Simulation summary

| Formula | Symmetry | Theory | Result |
|---|---|---|---|
| Fe2RhSi | P4mm | r2SCAN | field gradient Vzz (Rh) -2.39 ×10²¹ V/m²; field gradient's asymmetry (Rh) 0.00; field gradient Vzz (Si) -1.57 ×10²¹ V/m²; field gradient's asymmetry (Si) 0.00 |
| Sr2WN3 | C2/c | r2SCAN | field gradient Vzz (W) -32.6 ×10²¹ V/m²; field gradient's asymmetry (W) 0.18 |
| Y2ZrZn | P4/mmm | r2SCAN | field gradient Vzz (Y) -2.71 ×10²¹ V/m²; field gradient's asymmetry (Y) 0.00; field gradient Vzz (Zr) 1.58 ×10²¹ V/m²; field gradient's asymmetry (Zr) 0.00; quadrupole coupling size (Zr) 6.72 MHz; highest NQR line (Zr) 2.02 MHz |
| Ba2PdAg3Sb4 | P-4m2 | r2SCAN+rVV10 | field gradient Vzz (Ba) -1.47 ×10²¹ V/m²; field gradient's asymmetry (Ba) 0.51; quadrupole coupling size (Ba) 8.40 MHz; highest NQR line (Ba) 4.38 MHz; field gradient Vzz (Pd) 0.66 ×10²¹ V/m²; field gradient's asymmetry (Pd) 0.00 |
| Ta2MoTe6 | C2/m | r2SCAN+rVV10 | field gradient Vzz (Ta) -16.9 ×10²¹ V/m²; field gradient's asymmetry (Ta) 0.47; quadrupole coupling size (Ta) 1292 MHz; highest NQR line (Ta) 271 MHz; field gradient Vzz (Mo) -9.93 ×10²¹ V/m²; field gradient's asymmetry (Mo) 0.52 |
| LaRhPdSnSb | P4/nmm | r2SCAN | field gradient Vzz (La) 2.40 ×10²¹ V/m²; field gradient's asymmetry (La) 0.00; quadrupole coupling size (La) 12.0 MHz; highest NQR line (La) 2.56 MHz; field gradient Vzz (Rh) -4.62 ×10²¹ V/m²; field gradient's asymmetry (Rh) 0.00 |
| PbLaBr5 | P21/m | r2SCAN+rVV10 | field gradient Vzz (Pb) 7.66 ×10²¹ V/m²; field gradient's asymmetry (Pb) 0.28; field gradient Vzz (La) -4.62 ×10²¹ V/m²; field gradient's asymmetry (La) 0.79; quadrupole coupling size (La) 23.0 MHz; highest NQR line (La) 4.60 MHz |
| LiGa2SbO6 | C2/c | r2SCAN | field gradient Vzz (Li) 0.033 ×10²¹ V/m²; field gradient's asymmetry (Li) 0.46; quadrupole coupling size (Li) 0.032 MHz; highest NQR line (Li) 0.016 MHz; field gradient Vzz (Ga) -6.71 ×10²¹ V/m²; field gradient's asymmetry (Ga) 0.85 |